Simulation summary

compound; space group; system; functional; remark; result
α-cristobalite SiO2(101) with 4.9 single silanols per nm²; -; reaction O-H* + SiH2(NHtBu)2 → O-SiH(NHtBu)2* + H2 (first ligand exchange), 1.63 nm² cell; transition-state theory on HSE06-D3(BJ)//r²SCAN+rVV10; r2SCAN+rVV10 missed its lab check on barriers; "log10 of the rate constant of crossing the barrier in s⁻¹ (from the adsorbed state, 100 °C) -7.2; log10 of the rate constant of crossing the barrier in s⁻¹ (from the adsorbed state, 200 °C) -3.0; log10 of the rate constant of crossing the barrier in s⁻¹ (from the adsorbed state, 300 °C) -0.2; log10 of the rate constant of crossing the barrier in s⁻¹ (from the adsorbed state, 400 °C) 1.7"
amorphous SiOCN with 11 at.% H (Si40O40N18C10H14 model); -; reaction Si-N + HF → Si-F + H-N of one molecule with one Si-N bond, at one 1.72 Å bond picked as typical, with the attacked Si bonded to 2 O and 2 N, and the leaving N to 3 Si at angles of 122° and 127° to the bond; r²SCAN+rVV10; "barely checked against measurements; the glass is a bond-switching model; probably about 0.2 eV too low, to judge by coupled cluster on molecules; the attacked bond doesn't fully break"; "transition-state energy (relative to the free gas and the empty glass) 0.88 eV; activation barrier (from the molecule's lowest state beside the bond) 1.35 eV"
fluorinated (111) surface of MgO bearing 13.1 bridging F per nm², following replacement of 6.6 O per nm² by 2 F apiece; -; removal of one surface atom as MgF2(g), 0.92 nm² cell; RPBE//r²SCAN+rVV10; "not checked against measurements; a rebuilt layer, which a real surface needn't reach; an upper bound"; removal energy (at the easiest site found, with any ligands taken from the surface) 3.57 eV
monoclinic hafnium oxide; #14; Hf vacancy (V_Hf), net spin 0 μB at charge 0 and 1 μB at charge -1; r2SCAN; "a lower electronic state was found; one vibration describes it poorly; such values missed their lab check"; "Huang Rhys factor (charge 0, from the geometry of charge -1) 29; effective phonon energy (charge 0, along the 0/-1 configuration coordinate) 50 meV; Huang Rhys factor (charge -1, from the geometry of charge 0) 130; effective phonon energy (charge -1, along the 0/-1 configuration coordinate) 26 meV"